chalcopyrite CdGeP2 [I-42d] / DFT (r2SCAN) / lattice constant a: 5.761 Å / c-axis length: 10.83 Å / D_calc: 4.564 g cm⁻³ / average distance from each atom to its closest neighbor: 2.393 Å / mean interatomic distance between phosphorus and its 4 nearest neighbouring atoms: 2.451 Å [experiment: a = 5.741, c = 10.775 Å (chalcopyrite, 298 K), density = 4.48 g/cm³ (chalcopyrite)]
Mg3Sc4Cu [P4/mmm], Li substituting for Mg (13-fold site), 1 in 12 / DFT (r2SCAN) / lattice constant a: 3.272 Å / c-axis length: 16.28 Å / average distance from the dopant site to its 13 nearest neighbors: 3.255 Å / ΔV/V (per-atom volumes): -0.392 %
Ba2Bi2O7 [Imma] / DFT (r2SCAN) / lattice constant a: 8.012 Å / lattice constant b: 11.04 Å / c-axis length: 8.174 Å
Ir₄PtAl₅ [P4/mmm] / DFT (r2SCAN) / lattice constant a: 2.935 Å / c-axis length: 15.84 Å
TiMn2Ga3, (100) film, about 8 Å thick ({110} on the underlying tetragonal axes) / DFT (PBEsol) (remark: doubtful) / lattice constant a: 3.784 Å / lattice constant b: 11.36 Å / average distance from each atom to its closest neighbor: 2.622 Å / thickness between the outermost atoms: 5.954 Å
GeCu2O4 [C2/c], B substituting for Ge, 1 in 4 / DFT (r2SCAN) / lattice constant a: 7.695 Å / lattice constant b: 7.692 Å / c-axis length: 6.249 Å / average distance from the dopant site to its 4 nearest neighbors: 1.511 Å / ΔV/V (per-atom volumes): -3.982 %
Ga2AlNP2 [I-4m2], Hg substituting for Al, 1 in 5 / DFT (r2SCAN) / lattice constant a: 3.636 Å / c-axis length: 15.64 Å / average distance from the dopant site to its 4 nearest neighbors: 2.455 Å / ΔV/V (per-atom volumes): 1.209 %
In₄Ga₄P₇As [Cm], Mg dopant on an In site (MgIn) (site 3 of 4), Mg doping level: 25% / DFT (r2SCAN) / lattice constant a: 13.52 Å / lattice constant b: 3.986 Å / c-axis length: 13.91 Å / average distance from the dopant site to its 4 nearest neighbors: 2.505 Å / ΔV/V (per-atom volumes): -0.895 %